Computed values

| compound | symmetry | system | functional | result |
|---|---|---|---|---|
| HfO₆SnSr₂ | #123 | - | PBEsol | mean atomic volume 13.6 Å3/atom |
| ordered MoS₁.₅Se₀.₅ | #156 | - | PBE+D3(BJ) | D_calc 5.696 g/cm3; mean nearest-neighbour distance 2.422 Å; a-axis length 3.179 Å; lattice parameter c 12.23 Å; mean bond length between the Mo site and its 6 nearest neighbours 2.432 Å |
| AlCoCuTi | #25 | - | r2SCAN | a-axis length 2.655 Å; lattice parameter b 3.860 Å; lattice parameter c 5.060 Å; D_calc 6.320 g/cm3; mean nearest-neighbour distance 2.406 Å |
| HfZrO4 | R-3m | at 6 GPa | HSE06@PBE | calculated E_gap 5.54 eV |